Computed values

| formula | space group | method | remark | softest optical mode frequency at q = 0 (negative if unstable) [cm⁻¹] |
|---|---|---|---|---|
| Fr3IrF6 | Fm-3m, cubic | PBEsol | - | -52.69 |
| HfTiZnGa | I-4m2, tetragonal | PET-OMAD-S (machine-learned potential) | - | 151.4 |
| BaAsF | Cmcm | SevenNet-l3i5 (machine-learned potential) | - | 26.75 |
| Y2NiAs2 | P63/mmc, hexagonal | PET-OMat-S (machine-learned potential) | - | 64.01 |
| Zr4GaSi | P4/mcc, tetragonal | PBEsol | - | 113.1 |
| YCoGa | P-62m, hexagonal | SevenNet-0 (machine-learned potential) | - | 101.7 |
| In2GaAsSb2 | I-4m2, tetragonal | MACE-MPA-0 (machine-learned potential) | - | 51.08 |
| PtAu5Ag4 | P4/mmm, tetragonal | PET-OMat-S (machine-learned potential) | - | 23.32 |
| Ta5Ru6Cu | Immm, orthorhombic | PBEsol | - | 73.20 |
| MgNi4P2 | R-3m, rhombohedral | PET-OMat-S (machine-learned potential) | - | 92.31 |
| Ti3WRu4 | R-3m, rhombohedral | PBEsol | - | 90.64 |
| TiPtNiZn | I-4m2 | SevenNet-0 (machine-learned potential) | doubtful: it relaxed to a cell whose proportions differ from the given one's by over 8% | 74.13 |
| YScAsTe | R3m, rhombohedral | PBEsol | - | 117.5 |
| Ca5PdAg4 | P4/mmm, tetragonal | PET-OMAD-S (machine-learned potential) | - | 39.19 |
| Ga3B2NP4 | R3m, rhombohedral | PBEsol | - | 67.77 |
| AgBi2S3F | P21/m | PBEsol | - | 20.04 |